compound & space group & functional & result \\
\hline
rhombohedral O$_3$TcYb & No. 161 & HSE & calculated energy gap 0.00 eV \\
tetragonal AlBaGa$_3$ & No. 107 & r²SCAN & shear elastic modulus 34.8 GPa; tensile modulus 85.8 GPa; Poisson coefficient 0.23; calculated density 5.47 g/cm³; bulk modulus under hydrostatic loading 53.4 GPa; universal anisotropy index A^U 0.34 \\